At the rev-vdW-DF2 level, CaScSb2 [I4/mmm] (+2.4% biaxial strain in the (001) plane) shows a density of states within about 0.2 eV of the Fermi level of 0.721 states/eV per atom.
At the HSE12 level, MnFe3PtNi [Pmm2] (pressure: 5 GPa) shows a density of states within about 0.2 eV of the Fermi level of 0.213 states/eV per atom, a spin polarisation near the Fermi level of -16.60 % and a largest spin moment on one atom of 3.741 μB.
At the HSE06 level, Ta6SiC2 [P-6] shows a density of states within about 0.2 eV of the Fermi level of 0.518 states/eV per atom.
At the rev-vdW-DF2 level, WS2 (tungsten disulphide) [R-3m] shows a density of states within about 0.2 eV of the Fermi level of 0.377 states/eV per atom and a mean Fermi velocity of 4.595 10⁵ m/s.
At the N12 level, Sr2AgBi [P4/mmm] (initial structure: P4/mmm, variant 2) shows a density of states within about 0.2 eV of the Fermi level of 0.339 states/eV per atom, a mean Fermi velocity of 5.526 10⁵ m/s and an energy relative to the P4/mmm (form 1) structure of -37.67 meV/atom.
According to r2SCAN+D4, Mg2Au2Ga [Immm] (under biaxial strain of +3% in the (010) plane) has a density of states within about 0.2 eV of the Fermi level of 0.288 states/eV per atom.
At the PBEsol level, NbIrAgAl [P42/mmc] shows a density of states within about 0.2 eV of the Fermi level of 0.573 states/eV per atom.
According to LDA, ordered AlAs0.4Sb0.6 [R-3m] has a density of states within about 0.2 eV of the Fermi level of 0.390 states/eV per atom.
At the r2SCAN level, Pt2NiSn [P4/mmm] shows a density of states within about 0.2 eV of the Fermi level of 0.400 states/eV per atom, a mean Fermi velocity of 2.358 10⁵ m/s, a shear modulus (Hill average) of 78.14 GPa, a Young's modulus (Hill average) of 208.7 GPa, an elastic constant C11 of 294.7 GPa and an elastic constant C12 of 169.3 GPa.
According to PBEsol, CaPdNi [Imma] has a density of states within about 0.2 eV of the Fermi level of 0.751 states/eV per atom, a shear modulus (Hill average) of 46.65 GPa, a Young's modulus (Hill average) of 122.3 GPa, a Poisson's ratio (Hill average) of 0.310, a longitudinal speed of sound in a polycrystal of 4.967 km/s and a transverse speed of sound in a polycrystal of 2.605 km/s.
At the r2SCAN+SOC level, SrNbS3 [Pm-3m] shows a density of states within about 0.2 eV of the Fermi level of 0.275 states/eV per atom.
According to vdW-DF3-opt2, NbNiSi3 [Cmmm] (-1.6% strain applied along the [001] axis) has a density of states within about 0.2 eV of the Fermi level of 0.516 states/eV per atom.
At the LDA (VWN) level, Ba2AgPd3Al4 [P-4m2] shows a density of states within about 0.2 eV of the Fermi level of 0.608 states/eV per atom.
According to HSE06, Nb2Ta4Mo3 [P-3m1] has a density of states within about 0.2 eV of the Fermi level of 0.699 states/eV per atom.
According to HSE06, TiCu2Al [Fm-3m] (+2.4% biaxial strain in the (111) plane, other dimensions held) has a density of states within about 0.2 eV of the Fermi level of 0.327 states/eV per atom and a mean Fermi velocity of 6.810 10⁵ m/s.
At the WC level, Hf3Au5 [P4/mmm] (using the Ti3Au5 cell parameters) shows a density of states within about 0.2 eV of the Fermi level of 0.507 states/eV per atom.
At the PBEsol+SOC level, FeCoNi [P3m1] (using the RuCoNi cell parameters) shows a density of states within about 0.2 eV of the Fermi level of 1.228 states/eV per atom, a largest spin moment on one atom of 2.549 μB and a largest orbital moment on one atom, in size of 0.086 μB.
At the HSE06 level, TiNb4C4 [I4/m] (+2% strain applied along the [110] axis) shows a density of states within about 0.2 eV of the Fermi level of 0.375 states/eV per atom.
According to LAK, Pd4CuIn5 [P3m1] (+2% biaxial strain in the (0001) plane) has a density of states within about 0.2 eV of the Fermi level of 0.393 states/eV per atom.
At the r2SCAN+SOC level, W2FeB2 [P4/mbm] shows a density of states within about 0.2 eV of the Fermi level of 0.425 states/eV per atom, a largest spin moment on one atom of 1.999 μB and a largest orbital moment on one atom, in size of 0.102 μB.
At the r2SCAN+rVV10 level, ZrMoSnSe6 [P3m1] shows a density of states within about 0.2 eV of the Fermi level of 0.229 states/eV per atom.
At the r2SCAN level, V3Fe [Pm-3n] (remark: doubtful) shows a density of states within about 0.2 eV of the Fermi level of 0.730 states/eV per atom.
At the r2SCAN level, LaNi [Cmcm] (under biaxial strain of -2% in the (001) plane) shows a density of states within about 0.2 eV of the Fermi level of 0.796 states/eV per atom, a mean Fermi velocity of 4.186 10⁵ m/s, an energy relative to the unstrained cell of 3.001 meV/atom and a mean in-plane stress, positive in tension of -1.061 GPa.
According to optB88-vdW, Ti6RhPd [Pm-3] (remark: doubtful: the average over energy may be far from the value at the Fermi level itself, and can even change the other way) has a density of states within about 0.2 eV of the Fermi level of 1.483 states/eV per atom.
According to PBEsol, Pb2MgSn2Se5 [R-3m] (using the Pb2MgSn2S5 cell parameters) has a density of states within about 0.2 eV of the Fermi level of 0.062 states/eV per atom.
At the r2SCAN level, W2ZrS2Se4 [P3m1] shows a density of states within about 0.2 eV of the Fermi level of 0.121 states/eV per atom.
According to rev-vdW-DF2+SOC, EuOBr [P4/nmm] (+1.6% uniaxial strain along [001]) has a density of states within about 0.2 eV of the Fermi level of 1.753 states/eV per atom, a largest spin moment on one atom of 6.033 μB and a largest orbital moment on one atom, in size of 1.115 μB.
At the r2SCAN+rVV10 level, Mo2FeB2 [P4/mbm] shows a density of states within about 0.2 eV of the Fermi level of 0.469 states/eV per atom, a spin polarisation near the Fermi level of 6.27 % and a largest spin moment on one atom of 2.211 μB.
According to TM, Cs2RbNbOF5 [I4mm] has a density of states within about 0.2 eV of the Fermi level of 0.548 states/eV per atom.
At the r2SCAN level, φ-AgIn2 [I4/mcm] (+1.5% strain applied along the [110] axis) shows a density of states within about 0.2 eV of the Fermi level of 0.381 states/eV per atom.
According to PBEsol, MnRu3 [Pmmn] has a density of states within about 0.2 eV of the Fermi level of 0.918 states/eV per atom.
At the HSE12s level, Mo4CuGeC2 [P-6m2] shows a density of states within about 0.2 eV of the Fermi level of 0.407 states/eV per atom.